Computed values

| Compound | Space group | Functional | Bulk modulus [GPa] | measured |
|---|---|---|---|---|
| BP | #166 | r2SCAN meta-GGA | 167 | BP (F-43m): bulk modulus = 173 GPa |
| AlCoNiZr | #216 | r2SCAN meta-GGA | 158 | - |
| Ca2YSnO | P4/mmm | r2SCAN meta-GGA | 70 | - |
| Au2N2Sr5 | #12 | r2SCAN+rVV10 | 34 | - |